Calculated properties

CoCu2O4 (Fd-3m, no. 227) by r2SCAN+U → magnetic moment per atom 0.1 μB/atom
Nb2PuBa3O9 (P-3m1, no. 164) by r²SCAN → magnetic moment per atom 0.0 μB/atom
VNb3TlCl11 (Pnma, no. 62) by r2SCAN+U → magnetic moment per atom 0.0 μB/atom
Ni3Pt4In (Pmma) by r²SCAN → magnetic moment per atom 0.4 μB/atom